DFT results

r2SCAN run on As dangling bond with one As, one Ga and one In back-bond near the Al2O3/As-terminated In0.5Ga0.5As(001) interface, 1.4 Å into the In0.5Ga0.5As from interface 2, the lower As-terminated (001) face of In0.5Ga0.5As against Al2O3, total charge +1, reaction: As-H + H in a bond of the channel → bare As + H2 (remark: one path at one site in one model; the bonds that change differ from those named; the reactants have a lower arrangement; not checked against measurements) finished: initial state energy (EIS) with respect to the isolated neutral DB, gaseous H2 and a hole at the In0.5Ga0.5As valence band edge = -0.24 eV